Simulation summary

r²SCAN+rVV10 gives NF2 adsorbed on α-cristobalite SiO2(101) with 4.9 single silanols per nm² (coverage 0.61 per nm², intact) (remark: at best metastable, as a reacted form is lower in r2SCAN+rVV10) a min. d(H···F), H-bond with surface O-H as the donor of 2.17 Å and a maximum adsorption-induced F–N bond length change of 0.016 Å. PBEsol + Landauer transport gives copper incorporated on ruthenium sites at the Σ9 symmetric tilt GB (plane (221), rotation axis [11̄0]) in CsCl-type RuAl (1.25 solute atoms/nm²) (remark: the same calculation in r2SCAN missed its lab check on pure metals' clean boundaries; may not be converged) a solute-induced increase in specific grain boundary resistance of 0.2 fΩ m², an area-normalized resistance of 1.02 fΩ m², an average probability of electron reflection of 58.4 % and a Landauer conductance per unit area of 0.5730 ×10¹⁵ S/m².